DFT results

At the r2SCAN level, 4H-SiC (P63mc) with In on 2.08% of the C sites (1.0×10²¹ cm⁻³) (periodic array of neutral dopants, site beside 4 Si (hexagonal), at the undoped r2SCAN lattice, site symmetry 3m, no spin-orbit coupling) (remark: not checked against measurements; another form is close in energy, and other methods may prefer it) shows a magnetic moment per impurity atom of 1 Bohr magnetons, an atom-resolved magnetic moment M(In) of 0.22 Bohr magnetons and a magnetic moment on the neighbours of In of 0.18 Bohr magnetons.

At the LAK on r2SCAN+rVV10 geometries level, 2H-WSe₂ (space group P63/mmc) doped with 2.0×10²¹ cm⁻³ arsenic occupying 6.25% of the selenium sites (ordered uncharged dopants in a bulk layered crystal, r2SCAN+rVV10-optimized lattice of the undoped material, spin-orbit effects ignored) (remark: not checked against measurements) shows a magnetic moment per impurity atom of 0.27 Bohr magnetons, an atom-resolved magnetic moment M(As) of 0.01 Bohr magnetons and a magnetic moment on the neighbours of As of 0.14 Bohr magnetons.

At the LAK on r2SCAN geometries level, 3C-SiC (F-43m) with B on 3.7% of the C sites (1.8×10²¹ cm⁻³) (periodic array of neutral dopants, at the undoped r2SCAN lattice, no spin-orbit coupling) (remark: not checked against measurements; its carriers are neither clearly free nor bound) shows a magnetic moment per impurity atom of 0.77 Bohr magnetons, an atom-resolved magnetic moment M(B) of 0.14 Bohr magnetons and a magnetic moment on the neighbours of B of 0.08 Bohr magnetons.

At the r2SCAN level, InGaZnO₄ in the R3m structure with 11.1% Ti occupancy of the In positions (dopant density 1.4×10²¹ cm⁻³) (host crystal with unmixed Ga and Zn layers at its undoped r2SCAN lattice constants, regularly spaced neutral dopants, without spin-orbit effects) (remark: not checked against measurements; its carriers are neither clearly free nor bound) shows a magnetic moment per impurity atom of 0.65 Bohr magnetons, an atom-resolved magnetic moment M(Ti) of 0.57 Bohr magnetons and a magnetic moment on the neighbours of Ti of -0.04 Bohr magnetons.

At the TASK on r2SCAN geometries level, 4H-SiC (P63mc) with Al on 6.25% of the C sites (3.0×10²¹ cm⁻³) (periodic array of neutral dopants, site beside 4 Si (hexagonal), at the undoped r2SCAN lattice, site symmetry 3m, no spin-orbit coupling) (remark: not checked against measurements; another form is close in energy, and other methods may prefer it) shows a magnetic moment per impurity atom of 0.49 Bohr magnetons, an atom-resolved magnetic moment M(Al) of 0.09 Bohr magnetons and a magnetic moment on the neighbours of Al of 0.12 Bohr magnetons.

At the TASK on r2SCAN geometries level, P63mc 4H-SiC with 1.56% substitution of C by B (7.6×10²⁰ cm⁻³) (ordered array of neutral impurities on quasi-cubic (k) sites, 4 nearest-neighbor Si, pure host's r2SCAN lattice, local symmetry 3m, spin-orbit coupling neglected) (remark: not checked against measurements; another form is close in energy, and other methods may prefer it; its carriers are neither clearly free nor bound) shows a magnetic moment per impurity atom of 0.47 Bohr magnetons, an atom-resolved magnetic moment M(B) of 0.07 Bohr magnetons and a magnetic moment on the neighbours of B of 0.04 Bohr magnetons.

At the TASK on r2SCAN geometries level, 3C-SiC (F-43m) with Al on 0.926% of the C sites (4.5×10²⁰ cm⁻³) (periodic array of neutral dopants, at the undoped r2SCAN lattice, no spin-orbit coupling) (remark: not checked against measurements) shows a magnetic moment per impurity atom of 1 Bohr magnetons, an atom-resolved magnetic moment M(Al) of 0.15 Bohr magnetons and a magnetic moment on the neighbours of Al of 0.20 Bohr magnetons.

According to TASK on r2SCAN+rVV10 geometries, 2H-MoSe₂ (space group P63/mmc) doped with 2.0×10²¹ cm⁻³ niobium occupying 12.5% of the molybdenum sites (ordered uncharged dopants in a bulk layered crystal, r2SCAN+rVV10-optimized lattice of the undoped material, spin-orbit effects ignored) (remark: not checked against measurements) has a magnetic moment per impurity atom of 0.28 Bohr magnetons, an atom-resolved magnetic moment M(Nb) of 0.05 Bohr magnetons and a magnetic moment on the neighbours of Nb of -0.01 Bohr magnetons.

According to r2SCAN, SnO2 (P42/mnm) with Mo on 4.17% of the Sn sites (1.1×10²¹ cm⁻³) (periodic array of neutral dopants, at the undoped r2SCAN lattice, no spin-orbit coupling) (remark: not checked against measurements; dopant states pin the Fermi level, so the carrier count is an estimate) has a magnetic moment per impurity atom of 1.93 Bohr magnetons, an atom-resolved magnetic moment M(Mo) of 1.61 Bohr magnetons and a magnetic moment on the neighbours of Mo of 0.01 Bohr magnetons.

According to TASK on r2SCAN geometries, GaN (P63mc) with Cd on 2.78% of the Ga sites (1.2×10²¹ cm⁻³) (periodic array of neutral dopants, at the undoped r2SCAN lattice, no spin-orbit coupling) (remark: not checked against measurements; its carriers are neither clearly free nor bound) has a magnetic moment per impurity atom of 0.94 Bohr magnetons, an atom-resolved magnetic moment M(Cd) of 0.05 Bohr magnetons and a magnetic moment on the neighbours of Cd of 0.44 Bohr magnetons.

According to TASK on r2SCAN geometries, heavily In-doped 4H-SiC (P6_3mc) with 6.25% substitution on the C sublattice (3.0×10²¹ cm⁻³) (uncharged dopants in a regular array, each on a hexagonal site next to 4 silicon atoms, r2SCAN lattice as before doping, 3m symmetry at the dopant, SOC ignored) (remark: not checked against measurements; another form is close in energy, and other methods may prefer it) has a magnetic moment per impurity atom of 0.11 Bohr magnetons, an atom-resolved magnetic moment M(In) of 0.03 Bohr magnetons and a magnetic moment on the neighbours of In of 0.02 Bohr magnetons.

At the r2SCAN level, heavily Al-doped 4H-SiC (P6_3mc) with 2.08% substitution on the C sublattice (1.0×10²¹ cm⁻³) (uncharged dopants in a regular array, each on a hexagonal site next to 4 silicon atoms, r2SCAN lattice as before doping, 3m symmetry at the dopant, SOC ignored) (remark: not checked against measurements; another form is close in energy, and other methods may prefer it) shows a magnetic moment per impurity atom of 1 Bohr magnetons, an atom-resolved magnetic moment M(Al) of 0.14 Bohr magnetons and a magnetic moment on the neighbours of Al of 0.19 Bohr magnetons.

According to r2SCAN on r2SCAN+rVV10 geometries, 2H-WSe₂ (P63/mmc) substitutionally doped with rhenium to 6.7×10²⁰ cm⁻³ (4.17% of the tungsten sites) (bulk layered crystal, periodic array of neutral dopants, at the undoped r2SCAN+rVV10 lattice, site symmetry mm2, no spin-orbit coupling) (remark: not checked against measurements; another form is close in energy, and other methods may prefer it) has a magnetic moment per impurity atom of 0.96 Bohr magnetons, an atom-resolved magnetic moment M(Re) of 0.44 Bohr magnetons and a magnetic moment on the neighbours of Re of 0.07 Bohr magnetons.

According to HSE06 on r2SCAN geometries, heavily N-doped 4H-SiC (P6_3mc) with 6.25% substitution on the Si sublattice (3.0×10²¹ cm⁻³) (ordered array of neutral impurities on quasi-cubic (k) sites, 4 nearest-neighbor C, pure host's r2SCAN lattice, local symmetry C1h, spin-orbit coupling neglected) (remark: not checked against measurements; another form is close in energy, and other methods may prefer it) has a magnetic moment per impurity atom of 1 Bohr magnetons, an atom-resolved magnetic moment M(N) of 0.35 Bohr magnetons and a magnetic moment on the neighbours of N of 0.21 Bohr magnetons.

At the r2SCAN level, the β polymorph of Ga₂O₃ (C2/m) with 6.3×10²⁰ tungsten atoms per cm³ in place of 1.67% of its gallium atoms (periodically repeated neutral dopants, site with 6 O neighbors and point symmetry m, r2SCAN lattice constants of the pristine host, no SOC) (remark: not checked against measurements; dopant states pin the Fermi level, so the carrier count is an estimate) shows a magnetic moment per impurity atom of 2.82 Bohr magnetons, an atom-resolved magnetic moment M(W) of 2.15 Bohr magnetons and a magnetic moment on the neighbours of W of 0.10 Bohr magnetons.

According to LAK on r2SCAN geometries, Mo-doped β-Ga₂O₃ (C2/m, 4.17% of Ga sites substituted, 1.6×10²¹ cm⁻³) (charge-neutral periodic doping, site bonded to 6 oxygen atoms, cell fixed to the undoped r2SCAN lattice, no spin-orbit interaction) (remark: not checked against measurements) has a magnetic moment per impurity atom of 3 Bohr magnetons, an atom-resolved magnetic moment M(Mo) of 2.54 Bohr magnetons and a magnetic moment on the neighbours of Mo of 0.14 Bohr magnetons.

According to TASK on r2SCAN geometries, InGaZnO₄ in the R3m structure with 25% Ta occupancy of the In positions (dopant density 3.1×10²¹ cm⁻³) (host crystal with unmixed Ga and Zn layers at its undoped r2SCAN lattice constants, regularly spaced neutral dopants, without spin-orbit effects) (remark: not checked against measurements; dopant states pin the Fermi level, so the carrier count is an estimate) has a magnetic moment per impurity atom of 1.19 Bohr magnetons, an atom-resolved magnetic moment M(Ta) of 0.87 Bohr magnetons and a magnetic moment on the neighbours of Ta of -0.10 Bohr magnetons.

According to r2SCAN, heavily Bi-doped 4H-SiC (P6_3mc) with 6.25% substitution on the C sublattice (3.0×10²¹ cm⁻³) (uncharged dopants in a regular array, each on a hexagonal site next to 4 silicon atoms, r2SCAN lattice as before doping, 3m symmetry at the dopant, SOC ignored) (remark: not checked against measurements; another form is close in energy, and other methods may prefer it) has a magnetic moment per impurity atom of 0.51 Bohr magnetons, an atom-resolved magnetic moment M(Bi) of 0.11 Bohr magnetons and a magnetic moment on the neighbours of Bi of 0.07 Bohr magnetons.